rhombohedral ordered GeTe₀.₈₇₅Se₀.₁₂₅ in R3m / DFT (r2SCAN) / electron-phonon coupling λ with 0.05 holes per atom in r2SCAN 0.332 / logarithmic mean energy of the phonons that couple with 0.05 holes per atom in r2SCAN 8.7 meV / superconducting temperature by anisotropic theory with 0.05 holes per atom in r2SCAN 0.1 K / superconducting temperature with 0.05 holes per atom in r2SCAN 0.1 K
rhombohedral ordered In₀.₅Ga₀.₅As₀.₅P₀.₅ in R3m / DFT (r2SCAN) / electron-phonon coupling λ with 0.05 holes per atom in r2SCAN 0.235 / logarithmic mean energy of the phonons that couple with 0.05 holes per atom in r2SCAN 11.7 meV / superconducting temperature by anisotropic theory with 0.05 holes per atom in r2SCAN 0.0 K / superconducting temperature with 0.05 holes per atom in r2SCAN 0.0 K
Ca3Ac2Ge4 in P21/c / DFT (r2SCAN) / electron-phonon coupling λ with 0.05 holes per atom in r2SCAN 0.366 / logarithmic mean energy of the phonons that couple with 0.05 holes per atom in r2SCAN 13.0 meV / superconducting temperature by anisotropic theory with 0.05 holes per atom in r2SCAN 0.3 K / superconducting temperature with 0.05 holes per atom in r2SCAN 0.3 K
monoclinic LaAsP in P2₁/c / DFT (r2SCAN) / electron-phonon coupling λ with 0.05 holes per atom in r2SCAN 0.552 / logarithmic mean energy of the phonons that couple with 0.05 holes per atom in r2SCAN 14.8 meV / superconducting temperature by anisotropic theory with 0.05 holes per atom in r2SCAN 2.8 K / superconducting temperature with 0.05 holes per atom in r2SCAN 2.7 K
rhombohedral TbCu₃S₃ in R3̄ / DFT (r2SCAN) / electron-phonon coupling λ with 0.05 holes per atom in r2SCAN 0.15 / logarithmic mean energy of the phonons that couple with 0.05 holes per atom in r2SCAN 13.9 meV / superconducting temperature by anisotropic theory with 0.05 holes per atom in r2SCAN 0.0 K / superconducting temperature with 0.05 holes per atom in r2SCAN 0.0 K
hexagonal ErHPo in P6̄m2 / DFT (r2SCAN) / electron-phonon coupling λ with 0.05 holes per atom in r2SCAN 0.419 / logarithmic mean energy of the phonons that couple with 0.05 holes per atom in r2SCAN 12.0 meV / superconducting temperature by anisotropic theory with 0.05 holes per atom in r2SCAN 0.5 K / superconducting temperature with 0.05 holes per atom in r2SCAN 0.6 K